DFT results

1. BaGa<sub>2</sub>Ge<sub>2</sub> (100) surface [I4/mmm, #139], thickness t = 17.8 Å: HSE12s theoretical electronic band gap 0.0 eV
2. Cs<sub>3</sub>Na<sub>3</sub>As<sub>2</sub> [R-3m, #166], Cd substituting for Na (Cd<sub>Na</sub>), 1 in every 12 substituted: HSE06 theoretical max. energy gap near E<sub>F</sub> 0.471 eV, maximum local spin moment 0.013 μ_B
3. Ca4OCl6 [P63mc], F substituting for O, 1 in 4: r2SCAN net spin magnetization integrated over the cell 0.902 μ_B, maximum local spin moment 0.087 μ_B
4. Ta<sub>2</sub>W<sub>2</sub>S<sub>3</sub>Se<sub>5</sub> [Pm, #6], neutral Ta vacancy (V<sub>Ta</sub>) (site 1 of 2), 24 atoms per supercell: r2SCAN+D3(BJ) D(E) averaged from about 0.4 eV below to about 0.4 eV above E<sub>F</sub> 0.232 states/eV per atom
5. Ca<sub>2</sub>Pd<sub>2</sub>Bi (010) surface [C2/c, #15], thickness t = 11.3 Å: BLYP theoretical electronic band gap 0.0 eV
6. V2Rh3 [Immm], (001) surface, 6.9 Å film: HSEsol D(E) averaged from about 0.2 eV below to about 0.2 eV above E<sub>F</sub> 0.910 states/eV per atom
7. U3Fe2NiAl3 [P-62m], Zn substituting for Al, 1 in 9: PBEsol (remark: doubtful) lattice parameter a 6.518 angstrom, cell parameter along the c axis 3.904 angstrom, avg. dopant–NN distance (12 neighbors) 2.815 angstrom, volume change per atom -0.541 %
8. 4H-GeC, neutral Ge vacancy (V<sub>Ge</sub>) (site 2 of 2), 32 atoms per supercell: PBEsol (remark: doubtful) net spin magnetization integrated over the cell 0.438 μ_B, maximum local spin moment 0.241 μ_B
9. Ba<sub>12</sub>Sr<sub>10</sub>CaMg [C2/m, #12]: r2SCAN mean interatomic distance between calcium and its 8 nearest neighbouring atoms 4.231 angstrom, mean interatomic distance between magnesium and its 8 nearest neighbouring atoms 3.948 angstrom
10. MgTiZn<sub>2</sub> [P4/mmm, #123], In substituting for Zn (In<sub>Zn</sub>), 1 in every 16 substituted: PET-MAD-S 1.6 (machine-learned potential) ΔE<sub>sub</sub> 0.1 eV
11. Ta4In [I4/m], (001) surface, 6.9 Å film: PET-MAD-S 1.6 (machine-learned potential) specific surface energy 2.5 J/m^2
12. W<sub>6</sub>Mo (100) surface [Fmmm, #69], thickness t = 7.9 Å: HSE06 (remark: doubtful: it includes the strain energy of another functional's geometry) specific surface energy 4.3 J/m^2
13. In<sub>6</sub>TeS<sub>2</sub>Se<sub>3</sub> [Cm, #8]: r2SCAN hole effective mass (harmonic mean over directions) 0.264 m_0
14. Mg<sub>4</sub>Sc<sub>5</sub>Al (110) surface [P4/mmm, #123], thickness t = 9.9 Å: PBEsol vacuum work function 3.9 eV
15. GdAlO3 perovskite [Pnma], Cd substituting for Al, 1 in 8: PBEsol ΔE<sub>sub</sub> 8.2 eV
16. SrAgBiSe3 [P21/m]: rev-vdW-DF2 (remark: doubtful) hole effective mass (harmonic mean over directions) 1.139 m_0
17. Sc2PtSn [P21/m]: r2SCAN V/N 21 A^3/atom
18. HgGaSbTe (11-20) surface [R3m, #160], thickness t = 6.6 Å: LDA CBM depth below vacuum 4.8 eV
19. MgHg<sub>2</sub>SeTe<sub>2</sub> (010) surface [Cm, #8], thickness t = 4.5 Å: MS0 VBM depth below vacuum 5.5 eV
20. In<sub>5</sub>As<sub>2</sub>Sb<sub>3</sub> (010) surface [Imm2, #44], thickness t = 11.2 Å: PBEsol+D3 theoretical electronic band gap 0.4 eV; vs expt.: bulk InAs0.4Sb0.6 (alloy, F-43m): optical gap = 0.1 eV (298 K, approximate composition of gap minimum; may be raised by Moss-Burstein shift, optical absorption)
21. Cu<sub>2</sub>O (311) surface [Pn-3m, #224], thickness t = 5.1 Å: r2SCAN+D4 CBM depth below vacuum 4.4 eV; vs expt.: Cu2O (cuprite, Pn-3m): electron affinity = 3.1 eV (300 K, approximate value)
22. ScNbGe [I4/mmm], (001) surface, 14.8 Å film: r2SCAN specific surface energy 1.0 J/m^2
23. KReF<sub>6</sub> [R-3m, #166]: r2SCAN V/N 15 A^3/atom
24. L12 Fe3Pt [Pm-3m], Zn substituting for Pt, 11.1% Zn: PBEsol lattice parameter a 3.663 angstrom, avg. dopant–NN distance (12 neighbors) 2.556 angstrom, volume change per atom -0.809 %
25. CoNi3Cu2 [Pmn21], (100) surface, 3.7 Å film: PBEsol+DMFT largest long-lived d-shell local moment in the paramagnetic state 1.612 μ_B, largest instantaneous d-shell magnetic moment 1.851 μ_B, ratio of the quasiparticle effective mass to the band mass 4.938
26. SrCaZn2As3 [P-1], neutral Ca-on-Sr antisite, 28-atom cell: r2SCAN average outward breathing displacement of the defect's nearest neighbours -0.035 angstrom, maximum host-atom displacement 0.049 angstrom
27. Sr3Ga3Al2 [P21/m], neutral Sr interstitial, 32-atom cell, from the pure elements: r2SCAN E<sub>f</sub> 2.7 eV
28. Mg<sub>7</sub>AuC<sub>12</sub> [P1, #1], near configuration: r2SCAN d<sub>min</sub>(Au–Au) 3.131 angstrom
29. Ti<sub>8</sub>Ta<sub>4</sub>Co<sub>3</sub>Ni [I4/mmm, #139]: EAM (force field) θ<sub>D</sub> from elastic constants 268.8 K
30. Pd<sub>4</sub>CuSn (100) surface [C2/m, #12], thickness t = 9.0 Å: HSE06 (remark: doubtful) D(E) averaged from about 0.2 eV below to about 0.2 eV above E<sub>F</sub> 0.264 states/eV per atom
31. Ti<sub>9</sub>ZnIn<sub>2</sub> [P4/mmm, #123], neutral Ti vacancy (V<sub>Ti</sub>) (site 4 of 4), 24-atom supercell, referenced to the pure elements: OFR2 (remark: doubtful: it includes the strain energy of another functional's geometry) E<sub>f</sub> 2.1 eV
32. Mg<sub>5</sub>Ag<sub>4</sub>Cu [P4/mmm, #123]: PET-OMat-S (machine-learned potential) K<sub>0</sub> 63 GPa